First-principles data

Q: What does r²SCAN+rVV10 give for C21H10BrClMnNO4 (space group P-1)?
A: The volume is 11.9 Å³/atom.

Q: What does r2SCAN meta-GGA give for LaPt2Ge (space group Cmcm)?
A: The nearest neighbours (Pt–Ge) is 2.46 Å and the nearest neighbours (La–Pt) is 3.15 Å.